initially clean Al(111) surface with F at a coverage of 3.6 × 10¹⁴ cm⁻², recoil ejection of AlF from the surface, outward-normal kick to the whole AlF group incl. shared ligands, 8 Al-Al and 1 F-Al bonds to the surface, Al 3.72 Å below the highest atom, 0.83 nm² cell, 0 K, single trajectory at 4.942 eV recoil
functional: r2SCAN molecular dynamics
sum of the sphere-projected local magnetic moments on the AlF at 155.97 fs: 0.00 Bohr magnetons
sum of the sphere-projected local magnetic moments on the AlF at 208.27 fs: 0.00 Bohr magnetons